BaAg2Se2 [I4_1/amd]
functional: r2SCAN+rVV10 shifted to the HSE06 gap
n∞: 2.41
ε∞: 5.83
real part of the complex refractive index at 589 nm: 2.59
optical birefringence (λ → ∞): 0.080
birefringence at 589 nm: 0.081
Vd: 9.6

MgSc2VO6 [P1]
functional: r2SCAN+U shifted to the HSE06 gap
n∞: 2.05
ε∞: 4.22
real part of the complex refractive index at 589 nm: 2.11
optical birefringence (λ → ∞): 0.119
birefringence at 589 nm: 0.131
Vd: 23

CaBiGaO4 [Cmcm]
functional: r2SCAN shifted to the HSE06 gap+SOC
n∞: 2.15
ε∞: 4.62
real part of the complex refractive index at 589 nm: 2.28
optical birefringence (λ → ∞): 0.163
birefringence at 589 nm: 0.210
optical absorption edge at 1 μm⁻¹ (direct transitions only): 2.88 eV

LiBiMgF6 [P-31c]
functional: r2SCAN shifted to the HSE06 gap+SOC
n∞: 1.61
ε∞: 2.60
real part of the complex refractive index at 589 nm: 1.63
optical birefringence (λ → ∞): 0.010
birefringence at 589 nm: 0.011
Vd: 37

CoScTe [F-43m]
functional: r2SCAN shifted to the HSE06 gap
n∞: 3.89
ε∞: 15.2
real part of the complex refractive index at 589 nm: 5.00
optical absorption edge at 1 μm⁻¹ (direct transitions only): 1.71 eV
computed energy difference ΔE (absorption onset minus band gap): 0.42 eV
optical absorption edge at 10 μm⁻¹ (direct transitions only): 1.78 eV

Ba6Mn5O15 [R32]
functional: r2SCAN+U shifted to the HSE06 gap
n∞: 2.14
ε∞: 4.57
real part of the complex refractive index at 589 nm: 2.22
optical birefringence (λ → ∞): 0.150
birefringence at 589 nm: 0.188
Vd: 18

Na2ThTeO6 [R-3]
functional: r2SCAN shifted to the HSE06 gap
n∞: 1.82
ε∞: 3.32
real part of the complex refractive index at 589 nm: 1.85
optical birefringence (λ → ∞): 0.015
birefringence at 589 nm: 0.016
Vd: 45

C22H34O4 [P-1]
functional: r2SCAN+rVV10 shifted to the HSE06 gap
n∞: 1.63
ε∞: 2.67
real part of the complex refractive index at 589 nm: 1.65
optical birefringence (λ → ∞): 0.093
birefringence at 589 nm: 0.102
Vd: 58

CsNa2Be6(BO3)5 [C2]
functional: r2SCAN shifted to the HSE06 gap
n∞: 1.54
ε∞: 2.38
real part of the complex refractive index at 589 nm: 1.55
optical birefringence (λ → ∞): 0.038
birefringence at 589 nm: 0.040
Vd: 78

CsGeBr2F [Cm]
functional: r2SCAN+rVV10 shifted to the HSE06 gap
n∞: 2.01
ε∞: 4.05
real part of the complex refractive index at 589 nm: 2.19
optical birefringence (λ → ∞): 0.455
birefringence at 589 nm: 0.660
optical absorption edge at 1 μm⁻¹ (direct transitions only): 2.62 eV

C20H12Ag2O4 [C2/c]
functional: r2SCAN+rVV10 shifted to the HSE06 gap
n∞: 1.88
ε∞: 3.54
real part of the complex refractive index at 589 nm: 1.95
optical birefringence (λ → ∞): 0.342
birefringence at 589 nm: 0.396
Vd: 18

AlHS [Pnnm]
functional: r2SCAN+rVV10 shifted to the HSE06 gap
n∞: 2.03
ε∞: 4.13
real part of the complex refractive index at 589 nm: 2.09
optical birefringence (λ → ∞): 0.067
birefringence at 589 nm: 0.071
Vd: 27

cubic perovskite caesium calcium hydride
functional: r2SCAN shifted to the HSE06 gap
n∞: 1.75
ε∞: 3.08
real part of the complex refractive index at 589 nm: 1.80
Vd: 23
optical absorption edge at 1 μm⁻¹ (direct transitions only): 4.31 eV
computed energy difference ΔE (absorption onset minus band gap): 0.00 eV

C30H36S4 [P-1]
functional: r2SCAN+rVV10 shifted to the HSE06 gap
n∞: 1.97
ε∞: 3.86
real part of the complex refractive index at 589 nm: 2.52
optical birefringence (λ → ∞): 0.648
birefringence at 589 nm: 1.821
optical absorption edge at 1 μm⁻¹ (direct transitions only): 2.22 eV

RbTlB2Br8 [R-3]
functional: r2SCAN shifted to the HSE06 gap+SOC
n∞: 1.86
ε∞: 3.45
real part of the complex refractive index at 589 nm: 1.90
optical birefringence (λ → ∞): 0.002
birefringence at 589 nm: 0.001
Vd: 30

PbSnBr4 [P2/m]
functional: r2SCAN+rVV10 shifted to the HSE06 gap
n∞: 2.26
ε∞: 5.09
real part of the complex refractive index at 589 nm: 2.39
optical birefringence (λ → ∞): 0.080
birefringence at 589 nm: 0.089
Vd: 12

PmTb3S6 [P21/m]
functional: r2SCAN shifted to the HSE06 gap
n∞: 2.50
ε∞: 6.27
real part of the complex refractive index at 589 nm: 2.68
optical birefringence (λ → ∞): 0.028
birefringence at 589 nm: 0.041
optical absorption edge at 1 μm⁻¹ (direct transitions only): 2.45 eV

arsenopyrite-type OsAsS
functional: r2SCAN shifted to the HSE06 gap
n∞: 3.74
ε∞: 14.0
real part of the complex refractive index at 589 nm: 4.51
optical birefringence (λ → ∞): 0.134
birefringence at 589 nm: 0.709
optical absorption edge at 1 μm⁻¹ (direct transitions only): 2.16 eV

C12H8N2O4Pd [P2_1/c]
functional: r2SCAN+rVV10 shifted to the HSE06 gap
n∞: 1.89
ε∞: 3.56
real part of the complex refractive index at 589 nm: 1.95
optical birefringence (λ → ∞): 0.463
birefringence at 589 nm: 0.509
Vd: 20

PmRhTe [F-43m]
functional: r2SCAN shifted to the HSE06 gap
remark: 4f levels left out
n∞: 3.73
ε∞: 13.9
real part of the complex refractive index at 589 nm: 4.31
optical absorption edge at 1 μm⁻¹ (direct transitions only): 1.25 eV
computed energy difference ΔE (absorption onset minus band gap): 0.06 eV
optical absorption edge at 10 μm⁻¹ (direct transitions only): 1.63 eV

BiSnF5 [C2/c]
functional: r2SCAN shifted to the HSE06 gap+SOC
n∞: 1.76
ε∞: 3.10
real part of the complex refractive index at 589 nm: 1.83
optical birefringence (λ → ∞): 0.068
birefringence at 589 nm: 0.079
Vd: 14

strontium tantalum oxynitride (SrTaO2N) [Ama2]
functional: r2SCAN shifted to the HSE06 gap
n∞: 2.44
ε∞: 5.95
real part of the complex refractive index at 589 nm: 2.66
optical birefringence (λ → ∞): 0.327
birefringence at 589 nm: 0.568
optical absorption edge at 1 μm⁻¹ (direct transitions only): 2.31 eV

RbNaAl2Cl8 [R-3]
functional: r2SCAN+rVV10 shifted to the HSE06 gap
n∞: 1.63
ε∞: 2.66
real part of the complex refractive index at 589 nm: 1.65
optical birefringence (λ → ∞): 0.005
birefringence at 589 nm: 0.005
Vd: 52

Na2Mg(SO4)2·4H2O [P21/c]
functional: r2SCAN shifted to the HSE06 gap
n∞: 1.51
ε∞: 2.27
real part of the complex refractive index at 589 nm: 1.51
optical birefringence (λ → ∞): 0.009
birefringence at 589 nm: 0.009
Vd: 88
expt.: refractive index = 1.486 (bloedite, at 589 nm), size of the birefringence = 0.004 (bloedite, single crystal, at 589 nm)